Computed values

formula & symmetry & system & functional & remark & result \\
\hline
vanadium aluminum carbide & P6$_{3}$/mmc & substitutional cadmium impurity at the carbon site & PBEsol on r²SCAN geometries & not checked against measurements & dissolution energy of Cd with bulk Cd and diamond as reference states 8.79 eV \\
an extra Ni atom in amorphous Ta2O5 & - & charge 0, mean over cells' lowest sites & HSE06 on r²SCAN geometries & not checked against measurements; a learned potential made the glass & incorporation energy relative to an isolated Ni atom -1.95 eV \\
interstitially incorporated Pd in amorphous Hf$_{41}$Si$_{11}$N$_{48}$ & - & seeded in the largest open-volume sites and relaxed, site-averaged & PBEsol on r²SCAN geometries & not checked against measurements; a learned potential made the glass & solution energy with bulk palladium as the reference state -0.61 eV \\
ditantalum nitride & P$\bar{3}$1m & one C atom captured by the Ta monovacancy, 5 Ta around C, host N atoms off their lattice positions, vacancy creation counted, references diamond and pure Ta & RPBE on rescaled r²SCAN geometries & not checked against measurements & energy of solution ΔE$_{sol}$ (ZPE not included) 1.78 eV \\
an extra Ir atom in hydrogenated amorphous silicon carbide (SiC:H) with 42% H & - & charge -1, Fermi level at mid-gap, mean over cells' lowest sites & r²SCAN+rVV10 on r²SCAN geometries & not checked against measurements; the glass is a bond-switching model & solution energy with bulk iridium as the reference state 0.63 eV; incorporation energy relative to an isolated Ir atom -6.95 eV \\
interstitial Ni in Si-rich a-SiN:H (13 at.% H) & - & defect charge +2, E$_{F}$ at mid-gap, mean over cells (lowest-energy site in each) & r²SCAN+rVV10 on r²SCAN geometries & not checked against measurements; the glass is a bond-switching model; the glass settled further in some cells & solution energy with bulk nickel as the reference state 3.06 eV; incorporation energy relative to an isolated Ni atom -1.79 eV \\
zirconium nitride & Fm$\bar{3}$m & germanium interstitial defect & optB86b-vdW on r²SCAN geometries & not checked against measurements; it pushes an atom of N off its site & E$_{sol}$(Ge) vs. bulk Ge 8.12 eV \\
Ru$_{2}$Al$_{3}$ & I4/mmm & helium interstitial defect, most stable position, referenced to gas-phase He & r²SCAN+rVV10 on rescaled r²SCAN geometries & not checked against measurements & energy of solution ΔE$_{sol}$ (ZPE not included) 4.31 eV; energy of solution corrected for zero-point vibrations using r2SCAN frequencies 4.41 eV \\
NbSi2 & P6222 & interstitial Pd & optB86b-vdW on r²SCAN geometries & not checked against measurements & E$_{sol}$(Pd) vs. bulk Pd 2.55 eV \\
interstitially incorporated Mn in amorphous HfSiO$_{4}$ & - & defect charge +2, E$_{F}$ at mid-gap, mean over cells (lowest-energy site in each) & r2SCAN & not checked against measurements; a learned potential made the glass & solution energy with bulk manganese as the reference state -1.01 eV; incorporation energy relative to an isolated Mn atom -4.23 eV \\
interstitially incorporated Au in amorphous Al$_{2}$O$_{3}$ & - & charge state q = 0, lowest-energy site per supercell, averaged over supercells & PBEsol on r²SCAN geometries & not checked against measurements; a learned potential made the glass & solution energy with bulk gold as the reference state 2.97 eV; incorporation energy relative to an isolated Au atom -0.76 eV \\
purple plague & Fm$\bar{3}$m & substitutional molybdenum impurity at the aluminum site & r2SCAN & not checked against measurements; may not be converged with the cell's size & solution energy of Mo relative to bulk Mo and bulk Al 2.70 eV \\
RuO2 & P42/mnm & C trapped at a vacancy of Ru, C next to 3 O, including the vacancy's formation, C taken from CH4 with release of H2, removed Ru referred to the pure element & RPBE on rescaled r²SCAN geometries & not checked against measurements; run without spin, though r2SCAN would give the crystal moments & energy of solution ΔE$_{sol}$ (ZPE not included) 2.79 eV; energy of solution corrected for zero-point vibrations using r2SCAN frequencies 2.33 eV \\
trimolybdenum silicide & Pm$\bar{3}$n & substitutional platinum impurity at the molybdenum site, chemical-potential range limited by precipitation of the pure elements or by vacancies forming spontaneously, without other compounds as competing phases & r2SCAN & not checked against measurements & solution energy of Pt under Mo-rich conditions, relative to bulk Pt 1.29 eV; solution energy of Pt under Si-rich conditions, relative to bulk Pt 0.84 eV \\
divanadium nitride & P$\bar{3}$1m & substitutional germanium impurity at the vanadium site & PBEsol on r²SCAN geometries & not checked against measurements & solution energy of Ge relative to bulk Ge and bulk V 3.35 eV \\
one excess W atom in hydrogenated a-SiCN at 39 at.% H & - & defect charge +2, E$_{F}$ at mid-gap, mean over cells (lowest-energy site in each) & HSE06 on r²SCAN geometries & not checked against measurements; the glass is a bond-switching model; the glass settled further in some cells & incorporation energy relative to an isolated W atom -1.91 eV \\
Ni3Si & Pm-3m & Br trapped at a vacancy of Ni, Br next to 11 Ni and 1 Si, one Si atom moved from its own site to a site of Ni, including the vacancy's formation, Br taken from HBr with release of H2, removed Ni referred to the pure element & PBEsol on rescaled r²SCAN geometries & not checked against measurements & energy of solution ΔE$_{sol}$ (ZPE not included) 4.93 eV; energy of solution corrected for zero-point vibrations using r2SCAN frequencies 4.92 eV \\
interstitially incorporated Sn in amorphous Si$_{4}$O$_{5}$N$_{2}$ & - & charge state q = 0, lowest-energy site per supercell, averaged over supercells & r²SCAN+rVV10 on r²SCAN geometries & not checked against measurements; a learned potential made the glass & solution energy with bulk tin as the reference state 1.12 eV; incorporation energy relative to an isolated Sn atom -2.27 eV \\
diniobium nitride & P$\bar{3}$1m & osmium interstitial defect & RPBE on r²SCAN geometries & not checked against measurements & E$_{sol}$(Os) vs. bulk Os 5.10 eV \\
iridium monosilicide & Pnma & substitutional copper impurity at the iridium site & RPBE on r²SCAN geometries & not checked against measurements & solution energy of Cu relative to bulk Cu and bulk Ir 0.70 eV \\
rhodium silicide & Pnma & manganese interstitial defect & RPBE on r²SCAN geometries & not checked against measurements & E$_{sol}$(Mn) vs. bulk Mn 2.48 eV \\
Ti2AlC & P63/mmc & Be on Ti's site & PBEsol on r²SCAN geometries & not checked against measurements & solution energy of Be relative to bulk Be and bulk Ti 2.89 eV \\
niobium diboride & P6/mmm & one F atom captured by the Nb monovacancy, 1 B around F, host B atoms off their lattice positions, vacancy creation counted, HF precursor with H$_{2}$ by-product, pure Nb reference & RPBE on rescaled r²SCAN geometries & not checked against measurements; the real crystal is probably full of vacancies, unlike this ideal one & energy of solution ΔE$_{sol}$ (ZPE not included) 4.47 eV; energy of solution corrected for zero-point vibrations using r2SCAN frequencies 4.46 eV \\
RuTi & Pm$\bar{3}$m & one F atom captured by the Ti monovacancy, F adjacent to 1 Ru and 4 Ti, one Ru_Ti antisite formed by Ru vacating its own site, E$_{f}$(vacancy) included, reference states: F$_{2}$ gas for F, the pure element for removed Ti & RPBE on rescaled r²SCAN geometries & not checked against measurements & energy of solution ΔE$_{sol}$ (ZPE not included) 2.33 eV; energy of solution corrected for zero-point vibrations using r2SCAN frequencies 2.36 eV \\
ditungsten carbide & P$\bar{3}$1m & palladium interstitial defect & RPBE on r²SCAN geometries & not checked against measurements & E$_{sol}$(Pd) vs. bulk Pd 4.28 eV \\
iridium oxide & P4$_{2}$/mnm & substitutional zinc impurity at the oxygen site & r2SCAN & not checked against measurements & heat of solution of zinc (references: bulk Zn, O$_{2}$) 4.25 eV \\
extra Ag atom in fluorosilicate glass (SiOF) with 7% F & - & defect charge +1, E$_{F}$ at mid-gap, mean over cells (lowest-energy site in each) & r²SCAN+rVV10 on r²SCAN geometries & not checked against measurements; the glass is a bond-switching model & solution energy with bulk silver as the reference state 1.67 eV; incorporation energy relative to an isolated Ag atom -1.50 eV \\
interstitially incorporated Li in amorphous Ti$_{38}$B$_{25}$N$_{37}$ & - & seeded in the largest open-volume sites and relaxed, site-averaged & r2SCAN & not checked against measurements; a learned potential made the glass & solution energy with bulk lithium as the reference state -0.83 eV \\
tantalum diboride & P6/mmm & substitutional nickel impurity at the boron site & RPBE on r²SCAN geometries & not checked against measurements & solution energy of Ni relative to bulk Ni and bulk B -0.50 eV \\
OsAl & Pm$\bar{3}$m & substitutional copper impurity at the aluminum site & optB86b-vdW on r²SCAN geometries & not checked against measurements & solution energy of Cu relative to bulk Cu and bulk Al 2.02 eV \\
interstitially incorporated Ru in amorphous MgAl$_{2}$O$_{4}$ & - & defect charge +2, E$_{F}$ at mid-gap, mean over cells (lowest-energy site in each) & r2SCAN & not checked against measurements; a learned potential made the glass & solution energy with bulk ruthenium as the reference state 4.17 eV; incorporation energy relative to an isolated Ru atom -2.10 eV \\
titanium disilicide & Fddd & substitutional iridium impurity at the titanium site, chemical-potential range limited by precipitation of the pure elements or by vacancies forming spontaneously, without other compounds as competing phases & PBEsol on r²SCAN geometries & not checked against measurements & solution energy of Ir under Ti-rich conditions, relative to bulk Ir 0.70 eV; solution energy of Ir under Si-rich conditions, relative to bulk Ir -1.31 eV \\